First-principles data

gaseous Mo(dmae)2, name: bis(2-dimethylaminoethoxo)molybdenum; binary-encounter-Bethe (BEB) theory on G0W0 levels//ωB97X-D3(BJ) (remark: not checked against measurements; a ground state's spin is unsure); rate coefficient for ionization by electron impact (Maxwell–Boltzmann distribution, k_BT_e = 2 eV) 3.2e-15 m³/s; rate coefficient for ionization by electron impact (Maxwell–Boltzmann distribution, k_BT_e = 3 eV) 1.6e-14 m³/s; rate coefficient for ionization by electron impact (Maxwell–Boltzmann distribution, k_BT_e = 5 eV) 7.3e-14 m³/s; rate coefficient for ionization by electron impact (Maxwell–Boltzmann distribution, k_BT_e = 10 eV) 3.1e-13 m³/s